According to ωB97M-V/SMD//B3LYP-D4, Mo–N bond cleavage in MoO2(OH)-NHMoO2OH (a cluster model of an oxidized molybdenum nitride surface) by OH⁻ in aqueous solution (microsolvated by 3 additional H2O, c(etchant) = 1 mol/L, bond hydrolysis) (remark: this method missed its lab check; the metal has fewer neighbors than in many solids, so may react far more easily than its film; the metal may hold too few waters; ωB97M-V's barriers on metals are below measured ones; forms with a further bridge, which can be much lower, were left out) has a gas-phase electronic part of the Gibbs energy barrier at 25 °C of 15.9 kJ/mol, a continuum solvation part of the Gibbs energy barrier at 25 °C of 4.4 kJ/mol, a zero-point part of the Gibbs energy barrier at 25 °C of -14.0 kJ/mol, a thermal enthalpy part of the Gibbs energy barrier at 25 °C of 2.1 kJ/mol and an entropic (-TΔS) part of the Gibbs energy barrier at 25 °C of -5.2 kJ/mol.
According to LAK on r2SCAN geometries, anatase TiO2 (I41/amd) doped with Sb on 3.12% of the Ti sites (9.1×10²⁰ cm⁻³) (without spin-orbit coupling, periodic arrangement of neutral dopant atoms, undoped bulk r2SCAN cell dimensions) (remark: the same calculation in HSE06 missed its lab check) has a theoretical change in the band gap on doping (between the host-like band edges) of 0.108 eV.